Computed values

1. gaseous CoO2, name: cobalt dioxide: binary-encounter-Bethe (BEB) theory on G0W0 levels//ωB97X-D3(BJ) (remark: not checked against measurements; a ground state's spin is unsure; spin-contaminated) Maxwellian EII rate coefficient at kT_e = 2 eV 8.3e-17 m³/s, Maxwellian EII rate coefficient at kT_e = 3 eV 8.5e-16 m³/s, Maxwellian EII rate coefficient at kT_e = 5 eV 6.5e-15 m³/s, Maxwellian EII rate coefficient at kT_e = 10 eV 3.7e-14 m³/s
2. gaseous NbF5(CO), name: carbonylpentafluoroniobium: binary-encounter-Bethe (BEB) theory on G0W0 levels//ωB97X-D3(BJ) (remark: not checked against measurements) Maxwellian EII rate coefficient at kT_e = 2 eV 2.8e-17 m³/s, Maxwellian EII rate coefficient at kT_e = 3 eV 5.1e-16 m³/s, Maxwellian EII rate coefficient at kT_e = 5 eV 6.2e-15 m³/s, Maxwellian EII rate coefficient at kT_e = 10 eV 5e-14 m³/s
3. gaseous ZnMe(StBu), name: (tert-butanethiolato)(methyl)zinc: binary-encounter-Bethe (BEB) theory on G0W0 levels//ωB97X-D3(BJ) (remark: not checked against measurements) Maxwellian EII rate coefficient at kT_e = 2 eV 7.4e-16 m³/s, Maxwellian EII rate coefficient at kT_e = 3 eV 5.3e-15 m³/s, Maxwellian EII rate coefficient at kT_e = 5 eV 3.2e-14 m³/s, Maxwellian EII rate coefficient at kT_e = 10 eV 1.6e-13 m³/s
4. gaseous MnCp(CO)(SMe2), name: carbonyl(cyclopentadienyl)(dimethyl sulfide)manganese: binary-encounter-Bethe (BEB) theory on Hartree-Fock orbitals with an ωB97M-V threshold (remark: not checked against measurements) Maxwellian EII rate coefficient at kT_e = 2 eV 1.4e-15 m³/s, Maxwellian EII rate coefficient at kT_e = 3 eV 7.1e-15 m³/s, Maxwellian EII rate coefficient at kT_e = 5 eV 3.6e-14 m³/s, Maxwellian EII rate coefficient at kT_e = 10 eV 1.7e-13 m³/s
5. gaseous AlMe(OMe), name: methoxo(methyl)aluminium: binary-encounter-Bethe (BEB) theory on G0W0 levels//ωB97X-D3(BJ) (remark: not checked against measurements) Maxwellian EII rate coefficient at kT_e = 2 eV 5.6e-16 m³/s, Maxwellian EII rate coefficient at kT_e = 3 eV 3.4e-15 m³/s, Maxwellian EII rate coefficient at kT_e = 5 eV 1.9e-14 m³/s, Maxwellian EII rate coefficient at kT_e = 10 eV 8.7e-14 m³/s
6. gaseous Rh(O)H2, name: dihydridooxorhodium: binary-encounter-Bethe (BEB) theory on G0W0 levels//ωB97X-D3(BJ) (remark: not checked against measurements) Maxwellian EII rate coefficient at kT_e = 2 eV 2.2e-16 m³/s, Maxwellian EII rate coefficient at kT_e = 3 eV 1.8e-15 m³/s, Maxwellian EII rate coefficient at kT_e = 5 eV 1.1e-14 m³/s, Maxwellian EII rate coefficient at kT_e = 10 eV 5.8e-14 m³/s
7. gaseous VO(OMe), name: methoxooxovanadium: binary-encounter-Bethe (BEB) theory on Hartree-Fock orbitals with an ωB97M-V threshold (remark: not checked against measurements; its ionization threshold is unsure) Maxwellian EII rate coefficient at kT_e = 2 eV 2.3e-16 m³/s, Maxwellian EII rate coefficient at kT_e = 3 eV 1.8e-15 m³/s
8. gaseous Pd(allyl), name: (allyl)palladium: binary-encounter-Bethe (BEB) theory on G0W0 levels//ωB97X-D3(BJ) (remark: not checked against measurements) Maxwellian EII rate coefficient at kT_e = 2 eV 1.4e-15 m³/s, Maxwellian EII rate coefficient at kT_e = 3 eV 7.3e-15 m³/s, Maxwellian EII rate coefficient at kT_e = 5 eV 3.4e-14 m³/s, Maxwellian EII rate coefficient at kT_e = 10 eV 1.4e-13 m³/s
9. gaseous Se(OEt)2, name: diethoxoselenium: binary-encounter-Bethe (BEB) theory on G0W0 levels//ωB97X-D3(BJ) (remark: not checked against measurements) Maxwellian EII rate coefficient at kT_e = 2 eV 5.4e-16 m³/s, Maxwellian EII rate coefficient at kT_e = 3 eV 4e-15 m³/s, Maxwellian EII rate coefficient at kT_e = 5 eV 2.5e-14 m³/s, Maxwellian EII rate coefficient at kT_e = 10 eV 1.3e-13 m³/s
10. gaseous Ta(CF3)F4, name: tetrafluoro(trifluoromethyl)tantalum: binary-encounter-Bethe (BEB) theory on G0W0 levels//ωB97X-D3(BJ) (remark: not checked against measurements) Maxwellian EII rate coefficient at kT_e = 2 eV 3.5e-17 m³/s, Maxwellian EII rate coefficient at kT_e = 3 eV 5.6e-16 m³/s, Maxwellian EII rate coefficient at kT_e = 5 eV 6.4e-15 m³/s, Maxwellian EII rate coefficient at kT_e = 10 eV 5.2e-14 m³/s
11. gaseous XeF2, name: xenon difluoride: binary-encounter-Bethe (BEB) theory on G0W0 levels//ωB97X-D3(BJ) (remark: not checked against measurements) Maxwellian EII rate coefficient at kT_e = 2 eV 4.6e-17 m³/s, Maxwellian EII rate coefficient at kT_e = 3 eV 5.9e-16 m³/s, Maxwellian EII rate coefficient at kT_e = 5 eV 5.4e-15 m³/s, Maxwellian EII rate coefficient at kT_e = 10 eV 3.6e-14 m³/s
12. gaseous NbFCl4, name: tetrachlorofluoroniobium: binary-encounter-Bethe (BEB) theory on G0W0 levels//ωB97X-D3(BJ) (remark: not checked against measurements) Maxwellian EII rate coefficient at kT_e = 2 eV 2.4e-16 m³/s, Maxwellian EII rate coefficient at kT_e = 3 eV 2.7e-15 m³/s, Maxwellian EII rate coefficient at kT_e = 5 eV 2.1e-14 m³/s, Maxwellian EII rate coefficient at kT_e = 10 eV 1.2e-13 m³/s
13. gaseous Nb(iPr)F4, name: tetrafluoro(isopropyl)niobium: binary-encounter-Bethe (BEB) theory on Hartree-Fock orbitals with an ωB97M-V threshold (remark: not checked against measurements) Maxwellian EII rate coefficient at kT_e = 2 eV 1.2e-16 m³/s, Maxwellian EII rate coefficient at kT_e = 3 eV 1.2e-15 m³/s, Maxwellian EII rate coefficient at kT_e = 5 eV 1e-14 m³/s, Maxwellian EII rate coefficient at kT_e = 10 eV 6.9e-14 m³/s
14. gaseous ZrCl3(OMe), name: trichloro(methoxo)zirconium: binary-encounter-Bethe (BEB) theory on G0W0 levels//ωB97X-D3(BJ) (remark: not checked against measurements) Maxwellian EII rate coefficient at kT_e = 2 eV 3.1e-16 m³/s, Maxwellian EII rate coefficient at kT_e = 3 eV 3.1e-15 m³/s, Maxwellian EII rate coefficient at kT_e = 5 eV 2.3e-14 m³/s, Maxwellian EII rate coefficient at kT_e = 10 eV 1.3e-13 m³/s
15. gaseous Al(O)Me, name: methyloxoaluminium: binary-encounter-Bethe (BEB) theory on G0W0 levels//ωB97X-D3(BJ) (remark: not checked against measurements) Maxwellian EII rate coefficient at kT_e = 2 eV 2.9e-16 m³/s, Maxwellian EII rate coefficient at kT_e = 3 eV 2.2e-15 m³/s, Maxwellian EII rate coefficient at kT_e = 5 eV 1.3e-14 m³/s, Maxwellian EII rate coefficient at kT_e = 10 eV 6.2e-14 m³/s
16. gaseous As(iPr)3, name: triisopropylarsine: binary-encounter-Bethe (BEB) theory on Hartree-Fock orbitals with an ωB97M-V threshold (remark: not checked against measurements) Maxwellian EII rate coefficient at kT_e = 2 eV 9.2e-16 m³/s, Maxwellian EII rate coefficient at kT_e = 3 eV 6.3e-15 m³/s, Maxwellian EII rate coefficient at kT_e = 5 eV 3.8e-14 m³/s, Maxwellian EII rate coefficient at kT_e = 10 eV 2e-13 m³/s
17. gaseous Cr(CO)4(NH3), name: amminetetracarbonylchromium: binary-encounter-Bethe (BEB) theory on Hartree-Fock orbitals with an ωB97M-V threshold (remark: not checked against measurements; its ionization threshold is unsure) Maxwellian EII rate coefficient at kT_e = 2 eV 6.7e-16 m³/s, Maxwellian EII rate coefficient at kT_e = 3 eV 3.7e-15 m³/s, Maxwellian EII rate coefficient at kT_e = 5 eV 1.9e-14 m³/s, Maxwellian EII rate coefficient at kT_e = 10 eV 1e-13 m³/s
18. gaseous WO2(NEt2)2, name: bis(diethylamido)dioxotungsten: binary-encounter-Bethe (BEB) theory on G0W0 levels//ωB97X-D3(BJ) (remark: not checked against measurements) Maxwellian EII rate coefficient at kT_e = 2 eV 7.8e-16 m³/s, Maxwellian EII rate coefficient at kT_e = 3 eV 6.4e-15 m³/s, Maxwellian EII rate coefficient at kT_e = 5 eV 4.4e-14 m³/s, Maxwellian EII rate coefficient at kT_e = 10 eV 2.4e-13 m³/s
19. gaseous CuCl(NMe3), name: chloro(trimethylamine)copper: binary-encounter-Bethe (BEB) theory on Hartree-Fock orbitals with an ωB97M-V threshold (remark: not checked against measurements; its ionization threshold is unsure) Maxwellian EII rate coefficient at kT_e = 2 eV 4.1e-16 m³/s, Maxwellian EII rate coefficient at kT_e = 3 eV 3e-15 m³/s, Maxwellian EII rate coefficient at kT_e = 5 eV 1.9e-14 m³/s, Maxwellian EII rate coefficient at kT_e = 10 eV 9.9e-14 m³/s
20. gaseous [NbF5]2, name: niobium pentafluoride dimer: binary-encounter-Bethe (BEB) theory on G0W0 levels//ωB97X-D3(BJ) (remark: not checked against measurements) Maxwellian EII rate coefficient at kT_e = 2 eV 3.3e-17 m³/s, Maxwellian EII rate coefficient at kT_e = 3 eV 6.6e-16 m³/s, Maxwellian EII rate coefficient at kT_e = 5 eV 8.5e-15 m³/s, Maxwellian EII rate coefficient at kT_e = 10 eV 7.2e-14 m³/s
21. gaseous SiMeI2, name: diiodo(methyl)silicon: binary-encounter-Bethe (BEB) theory on G0W0 levels//ωB97X-D3(BJ) (remark: not checked against measurements) Maxwellian EII rate coefficient at kT_e = 2 eV 1e-15 m³/s, Maxwellian EII rate coefficient at kT_e = 3 eV 6.9e-15 m³/s, Maxwellian EII rate coefficient at kT_e = 5 eV 3.8e-14 m³/s, Maxwellian EII rate coefficient at kT_e = 10 eV 1.6e-13 m³/s
22. gaseous ZnEt(SMe), name: ethyl(methanethiolato)zinc: binary-encounter-Bethe (BEB) theory on G0W0 levels//ωB97X-D3(BJ) (remark: not checked against measurements) Maxwellian EII rate coefficient at kT_e = 2 eV 6.4e-16 m³/s, Maxwellian EII rate coefficient at kT_e = 3 eV 4.5e-15 m³/s, Maxwellian EII rate coefficient at kT_e = 5 eV 2.6e-14 m³/s, Maxwellian EII rate coefficient at kT_e = 10 eV 1.2e-13 m³/s
23. gaseous RuH, name: ruthenium monohydride: binary-encounter-Bethe (BEB) theory on G0W0 levels//ωB97X-D3(BJ) (remark: not checked against measurements) Maxwellian EII rate coefficient at kT_e = 2 eV 8.7e-16 m³/s, Maxwellian EII rate coefficient at kT_e = 3 eV 4.7e-15 m³/s, Maxwellian EII rate coefficient at kT_e = 5 eV 2.1e-14 m³/s, Maxwellian EII rate coefficient at kT_e = 10 eV 7.9e-14 m³/s